Calculated properties

HSE predicts that a (10-11) slab of TiO2 (space group P3_221, #154) (7.8 Å thick film) has a calculated minimum direct band gap of 5.207 eV. Measurements on bulk TiO2 (anatase, I41/amd) find a smallest direct gap of 3.5 eV.
PET-OMAD-S+D3(BJ) (machine-learned potential) gives a (110) slab of ZnO (space group F-43m, #216) (9.8 Å thick film) a surface energy of 1.38 J m-2.